Computed values

Crystal  System  Theory  Remark  Result
adsorbate-free Ta(110)  surface Ta atom (bonded to 10 Ta, and to Cl of the adsorbate; level with the adsorbate-free surface's top heavy atom; one of 4 alike) beside the adsorbed product of the step HfCl4 → HfCl3* + Cl*, adsorption density 0.81 nm⁻²  PBEsol ΔSCF on r²SCAN+rVV10 geometries  its lab check passed, but had no case like this; the product may have lower forms  E$_B$(Ta 4f7/2) (E$_F$ = 0, calibrated to one experimental line) 22.00 eV; Ta 4f7/2 core-level shift with respect to the substrate line 0.44 eV
clean, distorted cubic TaN(100) surface  surface Ta atom (bonded to 5 N, and to O of the adsorbate; 0.6 Å below the adsorbate-free surface's top heavy atom; one of 4 alike) beside intact adsorbed dicobalt hexacarbonyl tert-butylacetylene, adsorption density 0.65 nm⁻²  r²SCAN ΔSCF on r²SCAN+rVV10 geometries  its lab check passed, but had no case like this; the thin slab distorts; the surface is metastable, as it has a lower form; a lower magnetic state wasn't used; partly dissociated, with a bond stretched by over 18%; the slab is probably too thin, so it may be 0.4 eV off; its calibration, in a metal, may not carry over  E$_B$(Ta 4f7/2) (E$_F$ = 0, calibrated to one experimental line) 24.07 eV